First-principles data

* K4Pu3TiSe8 [R-3m]: r2SCAN+rVV10 magnetic moment at the Pu site 4.83 μB, magnetic moment at the Ti site 0.92 μB
* Hf4GaC2Sb [P-6m2, no. 187]: DFT-r2SCAN ΔH_f -0.82 eV/atom
* Sr2IrAgN [P4/mmm, no. 123]: DFT-r2SCAN mean atoms-in-molecules (AIM) charge on Sr 1.37 e, mean atoms-in-molecules (AIM) charge on Ir -0.44 e, mean atoms-in-molecules (AIM) charge on Ag -0.98 e, mean atoms-in-molecules (AIM) charge on N -1.33 e
* Sr2Rh4GaSn3 [P-4m2, no. 115]: DFT-r2SCAN DOS at the Fermi level 0.49 per eV per atom
* K2HBr [Pnma]: DFT-HSE06 theoretical E_g 4.69 eV
* LiBaRh2As2 [P-3m1]: DFT-r2SCAN Ba 5d partial density of states at the Fermi level per eV per Ba atom 0.47, Rh 4d partial density of states at the Fermi level per eV per Rh atom 0.57, As 4s partial density of states at the Fermi level per eV per As atom 0.034, As 4p partial density of states at the Fermi level per eV per As atom 0.36
* TlS3Br [P-1]: r2SCAN+rVV10 hole band mass in a direction inclined at 13° to [100] 0.44 m_0, m_h* (12° from b) 0.66 m_0
* CaNi4Zn [P-6m2]: DFT-r2SCAN DOS at the Fermi level 0.96 per eV per atom